unsupported 2-cation-layer Hf0.5Zr0.5O2 (001) slab cleaved from the monoclinic P21/c phase, alternating Hf and Zr planes, 2 H2O adsorbed per 27 Å² cell on each surface; r2SCAN on r2SCAN+rVV10 geometries (remark: not checked against measurements); formation energy relative to monoclinic P21/c bulk and gas-phase H2O at 0 K -74.2 meV per cation